Simulation summary

formula  symmetry  method  result
monoclinic Na₆H₄IBr  C2/m, no. 12  PET-OMat-S (machine-learned potential)  bulk modulus B 17 GPa
monoclinic ordered Ga₂Se₂.₅S₀.₅  Cm, no. 8  optB88-vdW  electron band mass 0.22 mₑ